Calculated properties

Calculations on a (001) thin film of ThCo (ca. 8 Å thick) with GGA-PBEsol yield an a-axis length of 3.685 Å, a lattice parameter b of 10.97 Å, an average nearest-neighbor distance ⟨d$_{NN}$⟩ of 2.556 Å and a thickness t measured between outermost atomic centres of 5.800 Å.